First-principles data

CsMoH2Cl8 (P-1)
functional: r2SCAN+U+rVV10
formation energy per atom: -1.1 eV/atom

IBr4 (P1)
functional: r2SCAN+rVV10
formation energy per atom: 0.0 eV/atom

CaH2Br2 (P-1)
functional: r2SCAN
formation energy per atom: -1.3 eV/atom

K₂RbCs₃I₆ (C2/m, No. 12)
functional: r2SCAN+rVV10
formation energy per atom: -1.7 eV/atom

V6InGe (Pm-3)
functional: r2SCAN
formation energy per atom: -0.2 eV/atom

HgAu₂Rb₈O (P1̄, No. 2)
functional: r2SCAN
formation energy per atom: -0.4 eV/atom

BaTaSbO6 (P-31c)
functional: r2SCAN
formation energy per atom: -2.6 eV/atom

GaCuPtMn (F4̄3m, No. 216)
functional: r2SCAN
formation energy per atom: -0.4 eV/atom